Computed values

## AlCuTi (space group P4/nmm)
MACE-MPA-0 (machine-learned potential) results
volume: 14.6 Å³/atom

## HgP₂ (space group P6₃/mmc), at 4 gigapascals
HSE06+D3(BJ) results
remark: without LO-TO splitting
highest zone-center phonon frequency: 551 cm-1

## C₂NZr₃ (space group P-3m1)
MACE-MPA-0 (machine-learned potential) results
lowest optical phonon at the zone centre (negative if imaginary): 127.9 cm⁻¹

## CdLa₂O₂ (space group I4/mmm), using the La₂ZnO₂ cell parameters
hybrid DFT (HSE06) results
lowest optical phonon at the zone centre (negative if imaginary): 59.34 cm⁻¹

## CoTa₅ (space group P2/m)
DFT-PBEsol results
remark: doubtful: it relaxed to a cell whose proportions differ from the given one's by over 8%
net magnetic moment: 0.09 μB/atom

## CaMo₂O₄ (space group I4₁/amd), ε_[100] = +1.2%, uniaxial
LAK results
computed band gap: 1.40 eV

## vacancy-ordered double perovskite cesium hexabromozirconate (space group Fm-3m)
DFT (r2SCAN) results
static dielectric constant: 6.6

## Ir7Zn (space group Fm-3m)
PET-MAD-S 1.6 (machine-learned potential) results
formation energy: -0.03 eV/atom

## AsGe₃PbSb₃Sr₂ (space group Cm)
HLE16 results
remark: doubtful: the gap is so narrow that the bands may be inverted
hole mass (harmonic mean over directions): 0.631 m_e

## Ba2SiS4 (space group Ama2)
DFT-PBEsol results
static dielectric constant: 11.5

## BiLu₂O₆Sb (space group R3), -0.5% (0001) biaxial strain
hybrid DFT (HSE06) results
computed band gap: 3.96 eV

## CaZn2Al (space group R-3m)
DFT (r2SCAN) results
formation energy: -0.24 eV/atom

## LaScAl2 (space group P4/mmm)
DFT-PBEsol results
volume: 22.5 Å³/atom

## TiPd4 (space group I4/m), on the lattice of CrPd4
hybrid DFT (HSE06) results
remark: without LO-TO splitting
highest zone-center phonon frequency: 191 cm-1

## Heusler FeCo2Ge (space group Fm-3m), +0.8% uniaxial strain along [111]
LAK results
density of states within about 0.2 eV of the Fermi level: 0.146 states/eV per atom
spin polarisation near the Fermi level: 99.39 %
largest spin moment on one atom: 3.134 μB

## Cu₃Si₂ (space group R-3m)
DFT-PBEsol results
formation energy: 0.02 eV/atom